First-principles data

Sr2Sc2O5 (space group No. 123) was studied in MS2, where its formation energy equals -3.30 eV per atom. Within DFT (r2SCAN), Pd2Ni2GeSi (space group P4mm) is found to have a formation energy of -0.55 eV per atom.